Simulation summary

ilmenite-type lithium metaarsenate was studied in optB86b-vdW, where its calculated min. direct gap equals 3.86 eV.

Within r2SCAN+rVV10, Na$_{2}$MgSnTe$_{4}$ [C2, monoclinic] is found to have a volume per atom of 32.7 Å^3/atom.

Within r2SCAN, Nb$_{3}$Si$_{2}$ [P4/mbm, tetragonal] is found to have a r2SCAN full-QHA average linear CTE at 300 K of 6.7 10⁻⁶/K and a proportion of the positive part of the thermal expansion coefficient α at 300 K cancelled by phonons with Grüneisen parameter γ < 0, from the r2SCAN functional of 0.00 %.

Within r2SCAN, CaFe$_{4}$B$_{4}$ [P4$_{2}$/n, tetragonal] is found to have a G-modulus of 126 GPa and a Young's modulus of 298 GPa.

W$_{4}$Mo$_{5}$ [I4/mmm, tetragonal] was studied in r2SCAN, where its bulk modulus B$_{0}$ equals 295 GPa.

Within r2SCAN+rVV10, YTiSi [P4/nmm, tetragonal] is found to have an E$_{surf}$ for the lowest-energy termination of the most easily formed face of 0.99 J/m² and an electron work function for the energetically most favorable surface orientation and termination of 2.96 eV.

The (20-21) surface of Nb$_{2}$IrAl$_{3}$ [P6$_{3}$/mmc, hexagonal] was studied in r2SCAN, where its surface energy per unit area equals 2.25 J/m².

In6Se3S2 [R-3m] was studied in HSE06, where its calculated band gap E$_{g}$ equals 0.00 eV.

The (010) surface of Mg$_{4}$Te$_{3}$Se [Pmm2, orthorhombic] was studied in r2SCAN+rVV10, where its semilocal EA equals 3.36 eV and its E$_{vac}$ − E$_{VBM}$ (semilocal DFT) equals 6.00 eV.

GaMoO$_{4}$ [C2/m, monoclinic] was studied in r2SCAN+U+rVV10, where its calculated min. direct gap equals 1.69 eV.

Within r2SCAN+rVV10, BiSnSe$_{2}$Br [C2/m, monoclinic] is found to have an enthalpy of formation of -0.53 eV/atom.

Within r2SCAN+rVV10, Bi$_{4}$SeS$_{5}$ [C2/m, monoclinic] is found to have a volume per atom of 28.1 Å^3/atom.